When the reaction Ru(CH2CHCHCH2)(PhEt)* → Ru(CH2CHCHCH2)* + PhEt* on Ru(10-15) precovered with 5.9 NH per nm² (1.69 nm² cell, PhEt: ethylbenzene) is calculated with harmonic transition-state theory on rev-vdW-DF2 (remark: this method missed its lab check on clean surfaces' barriers; the barrier may be far too high, as the path may not begin at the reactant's lowest pose; the layer rearranges into a higher form than its reference, and a lower one may exist; the search may have missed a lower arrangement of the layer; may be too fast, as any rise to the separated fragments isn't counted), the log10 of the unblocked reaction probability per gas-surface encounter at 300 °C (no blocking by the layer) is 0.0.

When the dissociation of adsorbed MoI4 into adsorbed MoI3 and I on CH3-precovered Mo(110) (7.1 CH3 per nm²) (lateral cell area: 1.12 nm²) is calculated with harmonic transition-state theory on r²SCAN+rVV10//rev-vdW-DF2 (remark: the same calculation in rev-vdW-DF2 missed its lab check on clean surfaces' barriers; the layer rearranges into a higher form than its reference, and a lower one may exist; may be too fast, as any rise to the separated fragments isn't counted), the log10 of the unblocked reaction probability per gas-surface encounter at 300 °C (no blocking by the layer) is -0.5.

We ran harmonic transition-state theory on rev-vdW-DF2 on HCOOH* → CHOH* + O* on Ir(211) at a MeCp precoverage of 1.6 nm⁻² (lateral cell area: 1.82 nm²) (remark: this method missed its lab check on clean surfaces' barriers; any barrier to entering the layer is left out) and found that its log10 of the unblocked reaction probability per gas-surface encounter at 300 °C (no blocking by the layer) is -0.2.